Computed values

* α-cristobalite SiO2(101) with 4.9 Q3 silanols (single Si-OH) per nm², reaction O-H* + Hf(MeCp)2Me(OMe) → O-Hf(MeCp)2(OMe)* + CH4 (first ligand exchange), surface cell area 1.63 nm²: transition-state theory on rev-vdW-DF2//r2SCAN+rVV10 (remark: r2SCAN+rVV10 missed its lab check on barriers; a higher saddle may lie on the way) log10(k/s⁻¹) from the adsorbed state at 100 °C 1.5, log10(k/s⁻¹) from the adsorbed state at 200 °C 3.9, log10(k/s⁻¹) from the adsorbed state at 300 °C 5.4, log10(k/s⁻¹) from the adsorbed state at 400 °C 6.5
* GaF3(01-12) surface at its five-coordinated site, ligand transfer F* + BCl3 → Cl* + BFCl2, which hands Cl to a top Ga atom (originally bonded to 5 F), surface unit cell of 2.01 nm²: transition-state theory on rev-vdW-DF2//r2SCAN+rVV10 (remark: r2SCAN+rVV10 missed its lab check on barriers; a lower path may exist; the products lie above the transition state; the saddle may be that of another motion) log10(k/s⁻¹) from the adsorbed state at 150 °C 11.3, log10(k/s⁻¹) from the adsorbed state at 250 °C 11.7, log10(k/s⁻¹) from the adsorbed state at 350 °C 11.9
* amorphous InGaZnO4 with 6.9 OH/nm², reaction O-H* + O-Ta(NMe2)4* → (O)2Ta(NMe2)3* + HNMe2 (later ligand exchange; following O-H* + Ta(NMe2)5 → O-Ta(NMe2)4* + HNMe2; the grafted Ta is bonded to two O of the surface), surface cell area 1.16 nm²: transition-state theory on ωB97M-V//r2SCAN+rVV10 (remark: r2SCAN+rVV10 missed its lab check on barriers; a higher saddle may lie on the way; one patch of a glass that a learned potential made; the products lie above the transition state) decadic logarithm of the kinetic constant for passing over the barrier, k in s⁻¹, at 100 °C -2.5, decadic logarithm of the kinetic constant for passing over the barrier, k in s⁻¹, at 200 °C 0.6, decadic logarithm of the kinetic constant for passing over the barrier, k in s⁻¹, at 300 °C 2.6, decadic logarithm of the kinetic constant for passing over the barrier, k in s⁻¹, at 400 °C 4.0
* H-passivated Si(001)-2×1, except at the reaction site, with a single C atom in the closest non-bonded top-layer site of the same type, reaction Cl* + H* → HCl(g) (recombinative desorption) at neighbouring atoms of two dimers in one row (Si-Cl and Si-H), surface cell area 2.36 nm²: transition-state theory on HSE06-D3(BJ)//r2SCAN+rVV10 (remark: r2SCAN+rVV10 missed its lab check on barriers; a lower path may exist; the products lie above the transition state) decadic logarithm of the kinetic constant for passing over the barrier, k in s⁻¹, at 400 °C -8.0, decadic logarithm of the kinetic constant for passing over the barrier, k in s⁻¹, at 600 °C -2.9, decadic logarithm of the kinetic constant for passing over the barrier, k in s⁻¹, at 800 °C 0.2, decadic logarithm of the kinetic constant for passing over the barrier, k in s⁻¹, at 1000 °C 2.4
* β-Si3N4(0001), surface coverage 6.0 NH2 nm⁻² and 6.0 NH nm⁻², reaction N-H* + RuCp2 → N-Ru(C5H5)* + CpH (first ligand exchange), surface cell area 1.50 nm²: transition-state theory on HSE06-D3(BJ)//r2SCAN+rVV10 (remark: r2SCAN+rVV10 missed its lab check on barriers; the products lie above the transition state) log10(k/s⁻¹) from the adsorbed state at 100 °C -24.0, log10(k/s⁻¹) from the adsorbed state at 200 °C -16.3, log10(k/s⁻¹) from the adsorbed state at 300 °C -11.2, log10(k/s⁻¹) from the adsorbed state at 400 °C -7.7
* (2×1) oxygen-covered Mo(110) surface at half-monolayer coverage in threefold sites, reaction MeOH → OMe* + H* (dissociative adsorption), surface cell area 1.12 nm²: transition-state theory on rev-vdW-DF2//r2SCAN+rVV10 (remark: r2SCAN+rVV10 missed its lab check on barriers) log10(k/s⁻¹) from the adsorbed state at 100 °C 10.3, log10(k/s⁻¹) from the adsorbed state at 200 °C 10.9, log10(k/s⁻¹) from the adsorbed state at 300 °C 11.2, log10(k/s⁻¹) from the adsorbed state at 400 °C 11.5
* H-covered Si(110), reaction SnCl2(g) + H* → SnHCl2* (insertion in a surface bond) at a surface Si atom, 1.25 nm² cell: transition-state theory on HSE06-D3(BJ)//r2SCAN+rVV10 with a ωB97M-V cluster correction (remark: not checked against measurements) log10(k/s⁻¹) from the adsorbed state at 800 °C 4.4, log10(k/s⁻¹) from the adsorbed state at 1000 °C 5.7
* fluorinated α-Al2O3(0001), θ(F) = 10.2 nm⁻², ligand transfer F* + AlCl(CH3)2 → CH3* + AlFCl(CH3), which hands CH3 to a top Al atom (originally bonded to 2 O and 2 F), surface unit cell of 1.37 nm²: transition-state theory on HSE06-D3(BJ)//r2SCAN+rVV10 (remark: r2SCAN+rVV10 missed its lab check on barriers; a higher saddle may lie on the way; the products lie above the transition state; the starting site has a lower form) log10(k/s⁻¹) from the adsorbed state at 150 °C 3.6, log10(k/s⁻¹) from the adsorbed state at 250 °C 5.2, log10(k/s⁻¹) from the adsorbed state at 350 °C 6.4
* Si0.5Ge0.5(100) (2×1) reconstruction with one H on each atom of the dimers, etch step (*Si)2(*SiH)GeF + HF(g) + H2O(g) → (*Si)2GeF2 + *SiH2 + H2O(g) (HF breaking the Ge-Si dimer bond, with H2O as the proton's relay), four-coordinate germanium site, initial bond distances 1.76 Å to fluorine and 2.40, 2.41 and 2.45 Å to silicon, 1.22 nm² cell: transition-state theory on RPBE//r2SCAN+rVV10 (remark: r2SCAN+rVV10 missed its lab check on barriers; one random arrangement of the alloy) log10(k/s⁻¹) from the adsorbed state at 25 °C -17.3, log10(k/s⁻¹) from the adsorbed state at 250 °C -4.9, log10(k/s⁻¹) from the adsorbed state at 600 °C 1.7
* otherwise clean InP(110), reaction C2H5* → H* + C2H4(g) (β-hydride elimination; the group's β H atom goes to a surface P atom that is bonded to its site) at two bonded surface atoms (In-C2H5 and bare P), 1.47 nm² cell: transition-state theory on HSE06-D3(BJ)//r2SCAN+rVV10 (remark: not checked against measurements; the reference surface relaxed to a lower form) decadic logarithm of the kinetic constant for passing over the barrier, k in s⁻¹, at 400 °C 5.5, decadic logarithm of the kinetic constant for passing over the barrier, k in s⁻¹, at 550 °C 6.8, decadic logarithm of the kinetic constant for passing over the barrier, k in s⁻¹, at 700 °C 7.8
* otherwise H-covered Ge (001)-2×1 surface with −3.0% in-plane lattice strain, reaction Cl* + H* → HCl(g) (recombinative desorption) with one atom from each of two neighbouring top atoms that aren't dimerised (GeH-Cl and GeH-H), surface cell area 2.41 nm²: transition-state theory on rev-vdW-DF2//r2SCAN+rVV10 (remark: r2SCAN+rVV10 missed its lab check on barriers; a lower path may exist) decadic logarithm of the kinetic constant for passing over the barrier, k in s⁻¹, at 300 °C -0.4, decadic logarithm of the kinetic constant for passing over the barrier, k in s⁻¹, at 400 °C 1.6, decadic logarithm of the kinetic constant for passing over the barrier, k in s⁻¹, at 500 °C 3.1
* adsorbate-free Si(001)-(2×1), reaction Sb (second layer) + Si (top layer) → Sb (top layer) + Si (second layer) (direct exchange between the top two layers; the two bonded atoms swap places directly, with no adatom or vacancy to help), surface cell area 2.36 nm²: transition-state theory on HSE06-D3(BJ)//r2SCAN+rVV10 (remark: not checked against measurements; a bare dimer is flat rather than buckled in some state; its electronic state is in doubt) decadic logarithm of the kinetic constant for passing over the barrier, k in s⁻¹, at 400 °C 5.8, decadic logarithm of the kinetic constant for passing over the barrier, k in s⁻¹, at 600 °C 7.5, decadic logarithm of the kinetic constant for passing over the barrier, k in s⁻¹, at 800 °C 8.6, decadic logarithm of the kinetic constant for passing over the barrier, k in s⁻¹, at 1000 °C 9.4
* fluorinated (111) surface of cubic bixbyite In2O3, 3.4 F atoms/nm², ligand transfer F* + AlCl(CH3)2 → CH3* + AlFCl(CH3), which hands CH3 to a top In atom (originally bonded to 3 O and 3 F), surface unit cell of 1.78 nm²: transition-state theory on HSE06-D3(BJ)//r2SCAN+rVV10 (remark: r2SCAN+rVV10 missed its lab check on barriers; a higher saddle may lie on the way; the barrier may be largely the molecule's release from another site; the products lie above the transition state) log10(k/s⁻¹) from the adsorbed state at 150 °C -8.8, log10(k/s⁻¹) from the adsorbed state at 250 °C -4.8, log10(k/s⁻¹) from the adsorbed state at 350 °C -2.0
* pristine AlN(10-10) surface, etch step *NH2 + *NH → *N + NH3(g) (NH3 forming from NH2 and a neighbouring NH; once the site has reacted with 3 HCl), surface unit cell of 0.93 nm²: transition-state theory on ωB97M-V//r2SCAN+rVV10 (remark: not checked against measurements; the initial surface may have a lower form; the products lie above the transition state) decimal logarithm of the rate constant for surmounting the barrier (s⁻¹) at T = 25 °C -40.6, decimal logarithm of the rate constant for surmounting the barrier (s⁻¹) at T = 250 °C -17.3, decimal logarithm of the rate constant for surmounting the barrier (s⁻¹) at T = 600 °C -4.8
* Ta(110) + 4.9 Cl nm⁻² (terrace), etch step *TaCl3 + *Cl → TaCl4(g) (the Ta is an adatom, and takes Cl from the terrace), surface unit cell of 1.23 nm²: transition-state theory on r2SCAN+rVV10 (remark: not checked against measurements; a higher saddle may lie on the way; the products lie above the transition state) decimal logarithm of the rate constant for surmounting the barrier (s⁻¹) at T = 25 °C 4.5, decimal logarithm of the rate constant for surmounting the barrier (s⁻¹) at T = 250 °C 8.0, decimal logarithm of the rate constant for surmounting the barrier (s⁻¹) at T = 600 °C 9.8
* clean (110)-oriented InAs surface, reaction Zn (adatom) + In (top layer) → Zn (top layer) + In (adatom) (an adatom's exchange into the top layer), surface cell area 1.57 nm²: transition-state theory on RPBE//r2SCAN+rVV10 (remark: not checked against measurements) decadic logarithm of the kinetic constant for passing over the barrier, k in s⁻¹, at 400 °C 5.7, decadic logarithm of the kinetic constant for passing over the barrier, k in s⁻¹, at 550 °C 7.0, decadic logarithm of the kinetic constant for passing over the barrier, k in s⁻¹, at 700 °C 7.8